Relaxed structures from a DFT study of interstitial Au at the Frank partial of interstitial type in Si (Fd-3m)

They can include metastable forms and reference structures, such as a clean host or a free molecule. Learned potentials proposed many of the starting structures, and made any amorphous part.

The defect in the dipole's cell (AuSi624, charge -1), relaxed in r2SCAN:
625
Lattice="20.0514 -20.3168 -0.0005 20.2121 20.3168 -0.0013 0 0 15.3992" pbc="T T T"
Si 25.353 -12.4 0.019
Si 18.649 -9.756 0.014
Si 20.898 -9.007 0.037
Si 14.135 -6.766 0.035
Si 23.32 5.94 0.032
Si 18.8 9.023 0.031
Si 21.046 9.781 0.002
Si 14.342 12.389 0.026
Si 25.369 -10.059 0.058
Si 27.654 -9.535 0.105
Si 27.652 -7.157 0.122
Si 20.929 -6.653 0.077
Si 29.929 -6.62 0.128
Si 23.209 -5.961 0.102
Si 16.37 -5.896 0.063
Si 29.956 -4.243 0.148
Si 23.261 -3.578 0.142
Si 16.387 -3.516 0.114
Si 11.803 -2.805 0.114
Si 18.665 -2.735 0.126
Si 21.039 2.759 0.107
Si 16.455 3.603 0.132
Si 23.311 3.554 0.084
Si 16.498 5.978 0.093
Si 9.778 6.556 0.132
Si 18.775 6.672 0.065
Si 12.045 7.131 0.119
Si 12.043 9.509 0.106
Si 14.326 10.047 0.058
Si 25.548 -2.845 0.17
Si 18.72 -0.362 0.19
Si 25.494 -0.395 0.23
Si 20.996 0.384 0.191
Si 14.169 2.891 0.164
Si 9.758 4.161 0.175
Si 14.179 0.471 0.277
Si 27.634 0.624 0.311
Si 11.917 -0.293 0.423
Si 8.3 -1.33 1.471
Si 6.013 -1.129 1.596
Si 31.245 1.296 1.603
Si 35.857 -1.946 1.747
Si 33.748 -1.123 1.67
Si 5.95 1.132 1.653
Si 33.573 1.138 1.655
Si 3.839 1.96 1.74
Si 37.793 1.977 1.748
Si 22.087 18.359 1.733
Si 19.732 -19.143 1.758
Si 17.549 -15.997 1.836
Si 13.076 -13.202 1.849
Si 6.386 -4.753 1.834
Si 8.505 -3.625 1.834
Si 31.167 3.644 1.81
Si 33.289 4.783 1.817
Si 22.127 16.019 1.83
Si 19.94 19.164 1.756
Si 24.114 -16.059 1.869
Si 19.744 -15.206 1.854
Si 26.44 -13.254 1.945
Si 19.745 -12.876 1.895
Si 15.258 -12.228 1.878
Si 21.98 -12.151 1.917
Si 15.272 -9.869 1.916
Si 10.809 -9.549 1.875
Si 17.5 -9.016 1.941
Si 10.857 -7.176 1.875
Si 33.333 -4.752 1.915
Si 35.623 -4.247 1.877
Si 26.651 3.855 1.879
Si 6.359 4.739 1.898
Si 26.651 6.216 1.871
Si 28.829 7.271 1.851
Si 22.194 9.046 1.929
Si 28.882 9.635 1.861
Si 24.418 9.919 1.9
Si 17.707 12.155 1.919
Si 24.427 12.271 1.873
Si 19.939 12.891 1.891
Si 26.614 13.24 1.853
Si 19.934 15.222 1.854
Si 28.741 -10.45 2.035
Si 22.002 -9.818 1.959
Si 24.279 -9.199 1.985
Si 24.3 -6.84 2.022
Si 17.522 -6.653 1.983
Si 12.981 -6.021 1.963
Si 19.784 -5.879 2.005
Si 12.971 -3.587 2.029
Si 19.822 -3.512 2.045
Si 15.233 -2.733 2.046
Si 24.48 2.799 2.014
Si 19.888 3.534 2.032
Si 19.918 5.899 1.992
Si 13.111 6.199 2.047
Si 22.177 6.684 1.963
Si 15.391 6.823 2.016
Si 8.693 7.49 2.042
Si 15.413 9.185 1.985
Si 17.686 9.819 1.954
Si 10.96 10.421 2.037
Si 13.258 13.241 1.952
Si 31.011 -7.525 2.055
Si 26.58 -6.23 2.052
Si 26.611 -3.829 2.081
Si 28.941 -3.412 2.141
Si 22.11 -2.782 2.068
Si 22.157 -0.396 2.126
Si 17.576 0.424 2.119
Si 17.601 2.8 2.058
Si 10.793 3.155 2.134
Si 13.073 3.795 2.079
Si 15.31 -0.339 2.174
Si 24.434 0.375 2.181
Si 10.879 0.72 2.424
Au 28.313 1.065 2.602
Si 29.04 -1.248 2.949
Si 8.826 -0.062 3.334
Si 5.034 -1.916 3.542
Si 30.949 -0.054 3.518
Si 32.66 -1.645 3.633
Si 2.88 -1.149 3.648
Si 7.15 1.6 3.572
Si 34.613 1.925 3.576
Si 20.748 -18.341 3.685
Si 5.18 -4.204 3.749
Si 36.841 -1.144 3.68
Si 2.837 1.161 3.664
Si 36.777 1.17 3.66
Si 27.933 3.184 3.713
Si 34.487 4.222 3.739
Si 30.006 4.329 3.727
Si 18.928 18.36 3.685
Si 20.823 -16 3.775
Si 23.041 -15.264 3.797
Si 16.445 -15.235 3.763
Si 23.072 -12.951 3.84
Si 16.417 -12.913 3.801
Si 18.629 -12.109 3.823
Si 11.968 -10.191 3.801
Si 14.125 -9.143 3.844
Si 9.709 -6.528 3.793
Si 9.729 -4.14 3.782
Si 32.257 -3.913 3.848
Si 7.443 3.883 3.819
Si 30.022 6.671 3.768
Si 32.147 7.778 3.775
Si 25.572 9.217 3.834
Si 27.74 10.271 3.798
Si 21.05 12.121 3.818
Si 27.785 12.632 3.783
Si 23.259 12.939 3.796
Si 16.616 12.958 3.842
Si 16.642 15.272 3.804
Si 23.222 15.258 3.761
Si 18.856 16.017 3.775
Si 25.353 -12.399 3.871
Si 25.37 -10.058 3.91
Si 18.636 -9.771 3.864
Si 20.882 -9.03 3.887
Si 14.141 -6.757 3.885
Si 20.904 -6.685 3.928
Si 16.375 -5.891 3.912
Si 23.317 3.546 3.936
Si 23.328 5.93 3.891
Si 16.498 5.979 3.943
Si 18.776 6.672 3.915
Si 25.55 6.834 3.857
Si 18.8 9.023 3.881
Si 21.046 9.78 3.853
Si 14.325 10.047 3.91
Si 14.34 12.389 3.88
Si 27.657 -9.534 3.958
Si 27.662 -7.155 3.979
Si 29.946 -6.638 4.026
Si 23.178 -6.019 3.952
Si 23.212 -3.657 3.986
Si 16.39 -3.513 3.963
Si 25.486 -2.986 4.025
Si 11.802 -2.807 3.965
Si 18.668 -2.735 3.974
Si 18.72 -0.363 4.035
Si 20.996 0.383 4.033
Si 21.043 2.756 3.96
Si 14.168 2.892 4.013
Si 16.455 3.603 3.981
Si 9.756 4.162 4.025
Si 9.777 6.556 3.982
Si 12.044 7.13 3.97
Si 12.043 9.507 3.959
Si 29.956 -4.268 4.095
Si 25.446 -0.614 4.148
Si 14.178 0.472 4.125
Si 11.916 -0.293 4.273
Si 27.734 -0.291 4.549
Si 8.298 -1.33 5.32
Si 6.011 -1.128 5.445
Si 31.393 1.331 5.404
Si 5.948 1.133 5.502
Si 33.679 1.139 5.509
Si 19.732 -19.142 5.605
Si 35.888 -1.956 5.627
Si 33.79 -1.125 5.574
Si 3.837 1.96 5.59
Si 37.793 1.979 5.592
Si 31.159 3.655 5.639
Si 22.085 18.363 5.582
Si 19.937 19.165 5.607
Si 24.113 -16.059 5.719
Si 17.547 -15.995 5.684
Si 19.743 -15.206 5.703
Si 13.072 -13.206 5.702
Si 19.745 -12.875 5.744
Si 15.256 -12.232 5.731
Si 10.809 -9.56 5.728
Si 10.858 -7.184 5.728
Si 6.385 -4.753 5.683
Si 35.628 -4.254 5.733
Si 8.505 -3.625 5.684
Si 6.358 4.739 5.748
Si 33.287 4.779 5.673
Si 28.84 7.234 5.71
Si 28.885 9.61 5.723
Si 24.426 12.271 5.724
Si 19.937 12.892 5.74
Si 26.613 13.24 5.703
Si 19.933 15.223 5.703
Si 22.125 16.024 5.678
Si 26.439 -13.255 5.795
Si 21.981 -12.15 5.768
Si 15.269 -9.873 5.768
Si 22.004 -9.817 5.81
Si 24.282 -9.197 5.839
Si 17.497 -9.02 5.793
Si 17.517 -6.658 5.835
Si 12.98 -6.024 5.813
Si 33.336 -4.756 5.773
Si 24.499 2.737 5.841
Si 26.771 3.594 5.764
Si 19.918 5.897 5.842
Si 26.727 6.047 5.762
Si 22.178 6.68 5.814
Si 22.194 9.043 5.779
Si 15.412 9.185 5.836
Si 17.684 9.82 5.803
Si 24.416 9.917 5.754
Si 17.705 12.156 5.769
Si 13.261 13.237 5.813
Si 28.741 -10.453 5.887
Si 31.019 -7.55 5.931
Si 24.305 -6.838 5.876
Si 26.59 -6.23 5.911
Si 19.779 -5.887 5.856
Si 12.971 -3.589 5.879
Si 19.814 -3.522 5.897
Si 22.102 -2.799 5.914
Si 15.232 -2.734 5.895
Si 17.6 2.799 5.908
Si 19.887 3.533 5.881
Si 13.072 3.795 5.929
Si 13.11 6.2 5.897
Si 15.389 6.823 5.866
Si 8.693 7.488 5.894
Si 10.964 10.404 5.9
Si 26.619 -3.831 5.951
Si 22.125 -0.415 5.969
Si 15.309 -0.34 6.022
Si 24.391 0.335 6.021
Si 17.576 0.423 5.966
Si 10.792 3.155 5.984
Si 28.914 -3.26 6.071
Si 10.877 0.72 6.272
Si 28.863 -0.889 6.518
Si 8.824 -0.06 7.183
Si 30.888 0.066 7.271
Si 5.032 -1.914 7.392
Si 7.147 1.601 7.423
Si 34.657 1.94 7.441
Si 20.746 -18.34 7.536
Si 32.555 -1.606 7.47
Si 2.878 -1.148 7.498
Si 36.866 -1.142 7.548
Si 2.835 1.163 7.515
Si 36.81 1.172 7.521
Si 18.946 18.358 7.547
Si 20.822 -15.999 7.624
Si 23.041 -15.264 7.647
Si 16.454 -15.227 7.614
Si 9.709 -6.529 7.642
Si 5.179 -4.202 7.598
Si 9.729 -4.141 7.631
Si 29.965 4.164 7.606
Si 34.496 4.235 7.594
Si 29.983 6.561 7.626
Si 32.117 7.723 7.631
Si 27.738 10.268 7.646
Si 27.784 12.63 7.632
Si 23.254 12.947 7.64
Si 23.22 15.264 7.607
Si 18.859 16.016 7.628
Si 23.073 -12.952 7.691
Si 16.425 -12.904 7.653
Si 25.354 -12.399 7.722
Si 18.638 -12.099 7.673
Si 11.953 -10.228 7.653
Si 18.646 -9.759 7.714
Si 14.113 -9.162 7.695
Si 20.895 -9.012 7.738
Si 14.134 -6.77 7.735
Si 32.245 -3.894 7.693
Si 27.901 2.813 7.745
Si 7.443 3.883 7.669
Si 23.337 5.913 7.732
Si 25.57 6.8 7.686
Si 18.797 9.024 7.729
Si 25.579 9.196 7.67
Si 21.042 9.782 7.699
Si 21.048 12.123 7.666
Si 14.343 12.387 7.736
Si 16.618 12.955 7.696
Si 16.645 15.268 7.659
Si 25.372 -10.059 7.762
Si 27.658 -9.536 7.811
Si 27.66 -7.159 7.834
Si 20.923 -6.661 7.778
Si 23.203 -5.976 7.802
Si 16.368 -5.899 7.763
Si 23.245 -3.599 7.841
Si 16.384 -3.519 7.814
Si 11.802 -2.808 7.814
Si 18.662 -2.74 7.824
Si 21.05 2.751 7.801
Si 23.336 3.526 7.768
Si 16.451 3.602 7.828
Si 16.496 5.978 7.792
Si 9.777 6.555 7.833
Si 18.772 6.673 7.762
Si 12.045 7.125 7.825
Si 12.045 9.501 7.819
Si 14.325 10.045 7.764
Si 29.936 -6.62 7.874
Si 29.945 -4.244 7.943
Si 25.533 -2.895 7.875
Si 18.711 -0.367 7.885
Si 20.986 0.376 7.882
Si 14.166 2.89 7.861
Si 9.757 4.16 7.875
Si 25.527 -0.47 7.982
Si 14.175 0.471 7.973
Si 11.914 -0.294 8.121
Si 27.787 0.292 8.218
Si 8.3 -1.329 9.169
Si 31.388 1.344 9.243
Si 6.013 -1.127 9.293
Si 33.675 1.143 9.342
Si 33.745 -1.12 9.396
Si 5.946 1.133 9.353
Si 3.834 1.96 9.442
Si 22.091 18.365 9.437
Si 19.742 -19.14 9.463
Si 17.552 -15.991 9.535
Si 6.384 -4.751 9.531
Si 8.504 -3.624 9.532
Si 35.853 -1.95 9.464
Si 37.807 1.984 9.455
Si 31.179 3.654 9.52
Si 33.299 4.784 9.53
Si 26.611 13.242 9.549
Si 22.125 16.027 9.527
Si 19.946 19.167 9.466
Si 24.114 -16.059 9.569
Si 19.747 -15.201 9.554
Si 26.441 -13.254 9.646
Si 13.075 -13.205 9.555
Si 19.75 -12.87 9.595
Si 15.258 -12.23 9.581
Si 21.985 -12.144 9.618
Si 15.271 -9.872 9.618
Si 10.807 -9.567 9.577
Si 17.499 -9.017 9.642
Si 10.856 -7.188 9.576
Si 33.33 -4.74 9.618
Si 35.625 -4.251 9.582
Si 6.359 4.739 9.598
Si 26.712 6.062 9.621
Si 22.176 6.678 9.649
Si 28.837 7.221 9.56
Si 22.193 9.042 9.62
Si 28.885 9.602 9.567
Si 24.412 9.923 9.58
Si 17.708 12.153 9.62
Si 24.424 12.276 9.56
Si 19.938 12.891 9.59
Si 19.936 15.222 9.554
Si 28.743 -10.451 9.739
Si 22.01 -9.809 9.66
Si 24.286 -9.184 9.687
Si 24.311 -6.821 9.725
Si 17.52 -6.656 9.684
Si 12.978 -6.028 9.663
Si 19.782 -5.882 9.705
Si 12.969 -3.592 9.729
Si 19.815 -3.518 9.746
Si 15.23 -2.736 9.745
Si 24.47 2.755 9.714
Si 19.884 3.533 9.72
Si 26.73 3.615 9.661
Si 19.916 5.897 9.685
Si 13.112 6.192 9.748
Si 15.389 6.82 9.716
Si 8.694 7.489 9.745
Si 15.413 9.182 9.687
Si 17.685 9.818 9.654
Si 13.256 13.249 9.66
Si 31.01 -7.526 9.779
Si 26.593 -6.205 9.755
Si 26.627 -3.795 9.795
Si 22.102 -2.787 9.766
Si 22.125 -0.408 9.817
Si 17.565 0.422 9.813
Si 17.597 2.798 9.752
Si 10.792 3.153 9.834
Si 13.073 3.79 9.779
Si 10.962 10.418 9.752
Si 28.905 -3.158 9.873
Si 15.302 -0.342 9.87
Si 24.392 0.356 9.868
Si 10.879 0.719 10.123
Si 28.811 -0.713 10.208
Si 8.825 -0.061 11.032
Si 30.861 0.078 11.109
Si 5.039 -1.913 11.242
Si 32.538 -1.588 11.313
Si 7.149 1.599 11.271
Si 34.639 1.935 11.289
Si 20.747 -18.338 11.395
Si 5.179 -4.201 11.446
Si 2.886 -1.148 11.351
Si 36.842 -1.142 11.387
Si 2.835 1.162 11.37
Si 36.796 1.172 11.368
Si 34.501 4.231 11.45
Si 18.929 18.358 11.391
Si 20.826 -15.996 11.475
Si 23.044 -15.26 11.496
Si 16.457 -15.227 11.466
Si 16.425 -12.905 11.503
Si 23.076 -12.947 11.54
Si 18.638 -12.098 11.523
Si 11.955 -10.224 11.504
Si 14.115 -9.16 11.545
Si 9.708 -6.529 11.49
Si 9.728 -4.14 11.479
Si 32.244 -3.875 11.541
Si 7.443 3.882 11.519
Si 29.958 4.181 11.463
Si 29.984 6.572 11.48
Si 25.536 6.853 11.514
Si 32.119 7.729 11.482
Si 25.562 9.231 11.503
Si 21.044 9.78 11.545
Si 27.737 10.27 11.489
Si 21.05 12.121 11.513
Si 27.783 12.632 11.476
Si 23.255 12.948 11.481
Si 16.618 12.956 11.544
Si 16.647 15.27 11.505
Si 23.22 15.265 11.453
Si 18.86 16.016 11.476
Si 25.356 -12.393 11.571
Si 25.374 -10.05 11.61
Si 18.647 -9.757 11.564
Si 20.896 -9.009 11.587
Si 14.136 -6.768 11.585
Si 20.925 -6.657 11.627
Si 16.37 -5.897 11.612
Si 27.879 2.861 11.615
Si 23.298 3.55 11.622
Si 23.319 5.934 11.579
Si 16.497 5.976 11.641
Si 18.774 6.67 11.61
Si 18.799 9.022 11.578
Si 14.326 10.047 11.61
Si 14.342 12.391 11.58
Si 27.66 -9.523 11.657
Si 27.657 -7.14 11.679
Si 29.921 -6.558 11.706
Si 23.204 -5.969 11.651
Si 23.247 -3.591 11.691
Si 16.385 -3.518 11.664
Si 25.531 -2.877 11.725
Si 11.801 -2.808 11.664
Si 18.663 -2.737 11.674
Si 18.703 -0.364 11.73
Si 20.97 0.385 11.723
Si 21.027 2.759 11.65
Si 14.169 2.889 11.712
Si 16.455 3.601 11.678
Si 9.757 4.159 11.725
Si 9.778 6.553 11.683
Si 12.046 7.122 11.671
Si 12.047 9.496 11.661
Si 29.93 -4.15 11.772
Si 25.515 -0.451 11.831
Si 14.178 0.47 11.826
Si 11.916 -0.294 11.972
Si 27.771 0.325 12.036
Si 8.302 -1.329 13.019
Si 6.015 -1.128 13.146
Si 31.365 1.345 13.102
Si 33.727 -1.117 13.247
Si 5.95 1.132 13.204
Si 33.654 1.146 13.194
Si 19.726 -19.142 13.315
Si 35.839 -1.946 13.31
Si 3.84 1.96 13.292
Si 37.786 1.98 13.31
Si 22.09 18.36 13.282
Si 19.944 19.165 13.306
Si 24.114 -16.059 13.419
Si 17.554 -15.993 13.385
Si 19.749 -15.202 13.403
Si 13.074 -13.204 13.405
Si 19.75 -12.871 13.444
Si 15.258 -12.229 13.431
Si 10.809 -9.557 13.425
Si 10.858 -7.181 13.425
Si 6.384 -4.749 13.379
Si 35.627 -4.249 13.426
Si 8.505 -3.623 13.381
Si 31.174 3.658 13.372
Si 26.665 3.753 13.443
Si 6.359 4.739 13.447
Si 33.297 4.784 13.38
Si 26.682 6.157 13.433
Si 28.835 7.247 13.406
Si 28.887 9.62 13.415
Si 24.402 9.944 13.424
Si 24.419 12.289 13.407
Si 19.94 12.889 13.439
Si 26.611 13.246 13.396
Si 19.936 15.221 13.403
Si 22.128 16.019 13.379
Si 26.441 -13.255 13.493
Si 21.985 -12.144 13.467
Si 15.271 -9.871 13.467
Si 22.01 -9.808 13.509
Si 24.285 -9.182 13.537
Si 17.5 -9.016 13.492
Si 17.521 -6.654 13.534
Si 12.98 -6.024 13.512
Si 33.335 -4.74 13.46
Si 24.449 2.785 13.549
Si 19.913 5.899 13.538
Si 22.169 6.686 13.505
Si 22.189 9.049 13.472
Si 15.415 9.183 13.534
Si 17.688 9.818 13.503
Si 17.709 12.154 13.469
Si 13.256 13.249 13.503
Si 28.741 -10.45 13.583
Si 31.01 -7.528 13.593
Si 24.31 -6.818 13.574
Si 26.59 -6.2 13.605
Si 19.784 -5.879 13.555
Si 26.621 -3.789 13.644
Si 12.971 -3.589 13.579
Si 19.818 -3.515 13.597
Si 22.105 -2.779 13.617
Si 15.232 -2.734 13.595
Si 17.598 2.799 13.607
Si 19.883 3.535 13.579
Si 13.074 3.792 13.63
Si 13.113 6.195 13.598
Si 15.392 6.821 13.565
Si 8.694 7.489 13.592
Si 10.961 10.417 13.581
Si 28.885 -3.121 13.735
Si 22.103 -0.399 13.653
Si 15.31 -0.34 13.724
Si 17.576 0.423 13.67
Si 24.35 0.381 13.694
Si 10.793 3.154 13.684
Si 10.879 0.719 13.973
Si 28.777 -0.646 14.071
Si 8.827 -0.062 14.884
Si 30.837 0.07 14.976
Si 5.035 -1.917 15.092
Si 7.152 1.6 15.122
Si 20.749 -18.341 15.238
Si 32.517 -1.597 15.16
Si 2.881 -1.151 15.198
Si 36.851 -1.142 15.224
Si 2.837 1.161 15.216
Si 36.765 1.171 15.225
Si 34.598 1.93 15.159
Si 18.935 18.358 15.233
Si 20.824 -16 15.325
Si 23.041 -15.264 15.346
Si 16.459 -15.229 15.313
Si 7.572 -7.672 15.326
Si 9.709 -6.521 15.339
Si 5.181 -4.205 15.298
Si 9.729 -4.136 15.329
Si 29.941 4.196 15.303
Si 34.503 4.231 15.297
Si 29.98 6.583 15.328
Si 25.519 6.901 15.349
Si 32.116 7.734 15.329
Si 25.556 9.266 15.346
Si 27.736 10.288 15.335
Si 23.26 12.938 15.342
Si 23.223 15.257 15.309
Si 18.858 16.016 15.325
Si 23.073 -12.952 15.389
Si 16.426 -12.906 15.351
Si 18.639 -12.098 15.372
Si 11.953 -10.219 15.352
Si 14.114 -9.158 15.394
Si 32.257 -3.89 15.386
Si 27.778 3.021 15.356
Si 7.444 3.883 15.369
Si 21.051 12.121 15.367
Si 16.618 12.957 15.392
Si 16.644 15.272 15.354
